Formula; Symmetry; Theory; Cohesive energy (E_coh) [eV per atom]; expt.
AlGa3O4; P1; AFQMC; 4.928; -
trigonal Ca2NH; P-3m1; AFQMC; 3.455; -
AlPTe3Se; P1; AFQMC; 2.998; -
monoclinic CuBOSe; Cc; AFQMC; 4.651; -
GeSi5; Imm2; AFQMC; 4.635; -
monoclinic Li3H3P2; Pm; AFQMC; 2.782; -
triclinic KB3S5; P1; AFQMC; 4.548; -
monoclinic SrCaSe4; C2; AFQMC; 3.819; -
NaSbO2; C2/c; AFQMC; 3.964; -
trigonal CsRbLiInH6; P3m1; AFQMC; 2.154; -
CsCl-type SrTe; Pm-3m; AFQMC; 3.759; SrTe (Fm-3m): cohesive energy 660 kJ/mol (heats of formation)
tetragonal B5N4As; I-4; AFQMC; 5.861; -
tetragonal RbCsCaH4; I4mm; AFQMC; 2.255; -
orthorhombic BaS3; Aea2; AFQMC; 3.990; -
monoclinic CaO2; C2/c; AFQMC; 4.600; -
trigonal SrBe2P2; P-3m1; AFQMC; 3.958; -
trigonal RbInSbH; P3m1; AFQMC; 2.514; -
monoclinic Cs2H2SeS; Pm; AFQMC; 2.876; -
monoclinic BiAlO3; Cm; AFQMC; 5.194; -
orthorhombic Al3InP3As; Pmm2; AFQMC; 3.984; -
triclinic SbCl2Br; P1; AFQMC; 2.557; -
cubic Ba2InAsO6; Fm-3m; AFQMC; 4.923; -
trigonal SrAl2C2; P-3m1; AFQMC; 5.013; -
InHBr; C2/m; AFQMC; 2.615; -
monoclinic Al2S3; Cm; AFQMC; 4.530; Al2S3 (P61): cohesive energy 4.59 eV per atom (heats of formation)
cubic CaF2; Fm-3m; AFQMC; 5.441; cohesive energy 370.6 kcal/mol, or 5.357 eV per atom
rhombohedral CsRbHBr; R3m; AFQMC; 2.436; -
tetragonal RbCl2; I4/mmm; AFQMC; 2.677; -
tetragonal Cs2AlH5; P4/mmm; AFQMC; 2.434; -
monoclinic SrO2; C2/c; AFQMC; 4.494; -
orthorhombic Ga2S3; Imm2; AFQMC; 3.833; Ga2S3 (Cc): cohesive energy 3.92 eV per atom (heats of formation)
delafossite AgInO2; R-3m; AFQMC; 3.997; -